DFT (PBE) run on trigonal tantalum vanadium nitride TaVN2 in P3m1 finished: V/N = 12.0 Å3/atom
PBE+D3(BJ) run on Al2SbAs in P3m1, on the lattice of Ga2SbAs (remark: without LO-TO splitting) finished: highest Γ-point phonon frequency = 361 cm⁻¹
PBE0@PBE run on trigonal lanthanum yttrium oxide La5YO9 in P3m1, -0.75% biaxial strain in the (11-20) plane finished: calculated minimum direct band gap = 6.525 eV
DFT (PBE) run on Cd2Zn3S4Se in R3m, -3.6% biaxial strain in the (0001) plane, other dimensions held finished: hole conductivity effective mass (directional harmonic mean) = 0.349 m_e, strain energy Es = 26.52 meV atom⁻¹, mean biaxial stress (tension positive) = -5.452 GPa
GW (G₀W₀@PBE) run on ZrO2 in P42/nmc, +2% uniaxial strain along [110] finished: calculated band gap Eg = 5.33 eV; vs experiment: unstrained ZrO2 (tetragonal, P42/nmc): band gap 5.8 eV
PBE+U run on orthorhombic Eu-Nd-Rh-Zn compound EuNdRh2Zn2 in Pnma finished: length of lattice vector a = 7.123 angstrom, b-axis length = 4.175 angstrom, lattice parameter c = 16.61 angstrom
DFT-LDA run on tetragonal Ag-Cu-Ga compound AgCu2Ga in P4/mmm, +3% biaxial strain in the (001) plane, other dimensions held finished: density of states within about 0.2 eV of the Fermi energy = 0.295 states/eV per atom, average vF = 10.26 10⁵ m/s
PET-OMat-S (machine-learned potential) run on AuGeN in P63mc (remark: doubtful: it relaxed to a cell whose proportions differ from the given one's by over 8%) finished: lowest zone-center optical phonon frequency (negative if imaginary) = -39.48 cm⁻¹